Calculated properties

Formula & Case & Method & Remark & Result \\
\hline
gaseous HfF4(py) & name: tetrafluoro(pyridine)hafnium & ωB97X-D3(BJ) & - & q_Hirshfeld(Hf) 0.88 e; partial charge per F atom (Hirshfeld) -0.29 e; Hirshfeld charge on the pyridine ligand 0.28 e \\
gaseous HfCl2(OH) & name: dichloro(hydroxo)hafnium & ωB97X-D3(BJ) & - & q_Hirshfeld(Hf) 0.62 e; partial charge per Cl atom (Hirshfeld) -0.22 e; net Hirshfeld charge of the hydroxide ligand -0.17 e; Hirshfeld spin on Hf 0.95; Hirshfeld spin on each Cl 0.02; Hirshfeld ρ_s(OH ligand) 0.01 \\
gaseous Hf(OMe)4(PH3)⁺ & doublet, rearranged, cation of: tetramethoxo(phosphine)hafnium & ωB97X-D3(BJ) & - & q_Hirshfeld(Hf) 0.83 e; Hirshfeld spin on Hf 0.04 \\
gaseous HfOBr & name: bromooxohafnium & ωB97X-D3(BJ) & - & q_Hirshfeld(Hf) 0.69 e; q_Hirshfeld(O) -0.48 e; q_Hirshfeld(Br) -0.20 e; Hirshfeld spin on Hf 0.96; Hirshfeld spin on O 0.00; Hirshfeld spin on Br 0.03 \\
gaseous HfEtCl3 & name: trichloro(ethyl)hafnium & ωB97X-D3(BJ) & - & q_Hirshfeld(Hf) 0.68 e; Hirshfeld partial charge on the ethyl (Et) ligand -0.14 e; partial charge per Cl atom (Hirshfeld) -0.18 e \\
gaseous HfCl2(OMe)2⁺ & doublet, cation of: dichlorodimethoxohafnium & ωB97X-D3(BJ) & - & q_Hirshfeld(Hf) 0.87 e; partial charge per Cl atom (Hirshfeld) -0.12 e; least positive Hirshfeld partial charge on a methoxide ligand -0.03 e; maximum Hirshfeld charge among the OMe ligands 0.40 e; Hirshfeld spin on Hf 0.01; Hirshfeld spin on each Cl 0.01 \\
gaseous HfMeF2⁺ & singlet, cation of: difluoro(methyl)hafnium & ωB97X-D3(BJ) & - & q_Hirshfeld(Hf) 1.38 e; Hirshfeld charge on the CH₃ ligand 0.00 e; partial charge per F atom (Hirshfeld) -0.19 e \\
gaseous Hf(OiPr)2 & name: diisopropoxohafnium & ωB97X-D3(BJ) & - & q_Hirshfeld(Hf) 0.38 e; Hirshfeld charge on each isopropoxo ligand -0.19 e \\
gaseous Hf(iPr)(OMe)3⁺ & doublet, cation of: isopropyltrimethoxohafnium & ωB97X-D3(BJ) & - & q_Hirshfeld(Hf) 0.89 e; isopropyl Hirshfeld charge 0.46 e; Hirshfeld fragment charge of each methoxido ligand -0.12 e; Hirshfeld spin on Hf 0.15; Hirshfeld spin population on the isopropyl ligand 0.83; Hirshfeld spin on each OCH3 ligand 0 \\
gaseous HfOCl2 & name: dichlorooxohafnium & ωB97X-D3(BJ) & - & q_Hirshfeld(Hf) 0.93 e; q_Hirshfeld(O) -0.48 e; partial charge per Cl atom (Hirshfeld) -0.23 e \\
gaseous HfFCl⁻ & doublet, anion of: chlorofluorohafnium & ωB97X-D3(BJ) & - & q_Hirshfeld(Hf) -0.24 e; q_Hirshfeld(F) -0.36 e; q_Hirshfeld(Cl) -0.41 e; Hirshfeld spin on Hf 0.99; Hirshfeld spin on F 0.00; Hirshfeld spin on Cl 0.01 \\
gaseous HfCl4⁺ & doublet, cation of: hafnium tetrachloride & ωB97X-D3(BJ) & - & q_Hirshfeld(Hf) 0.85 e; lowest net atomic charge on Cl from Hirshfeld population analysis -0.05 e; max. Hirshfeld charge on one Cl atom 0.13 e; Hirshfeld spin on Hf -0.01; lowest integrated spin density on a single Cl atom (Hirshfeld partitioning) 0.00; maximum Hirshfeld atomic spin population for Cl 0.50 \\
gaseous HfCl3I & name: trichloroiodohafnium & ωB97X-D3(BJ) & - & q_Hirshfeld(Hf) 0.58 e; partial charge per Cl atom (Hirshfeld) -0.16 e; q_Hirshfeld(I) -0.10 e \\
gaseous HfCl(NMe2)3⁻ & doublet, anion of: chlorotris(dimethylamido)hafnium & ωB97X-D3(BJ) & the ion is at best metastable & q_Hirshfeld(Hf) 0.45 e; q_Hirshfeld(Cl) -0.40 e; least positive Hirshfeld partial charge on a dimethylamido (NMe2) ligand -0.37 e; most positive Hirshfeld fragment charge of a dimethylamido (NMe2) ligand -0.32 e; Hirshfeld spin on Hf 0.77; Hirshfeld spin on Cl 0.04 \\
gaseous HfMe(NMe2)2 & name: bis(dimethylamido)(methyl)hafnium & ωB97X-D3(BJ) & - & q_Hirshfeld(Hf) 0.55 e; Hirshfeld charge on the CH₃ ligand -0.24 e; Hirshfeld partial charge on each N(CH3)2 ligand -0.15 e; Hirshfeld spin on Hf 0.92; Hirshfeld spin population on the methyl ligand 0.03; Hirshfeld spin population per dimethylamido ligand 0.02 \\
gaseous HfCl2(OMe)2⁻ & doublet, anion of: dichlorodimethoxohafnium & ωB97X-D3(BJ) & - & q_Hirshfeld(Hf) 0.43 e; partial charge per Cl atom (Hirshfeld) -0.37 e; Hirshfeld fragment charge of each methoxido ligand -0.35 e; Hirshfeld spin on Hf 0.88; Hirshfeld spin on each Cl 0.03; Hirshfeld spin on each OCH3 ligand 0.03 \\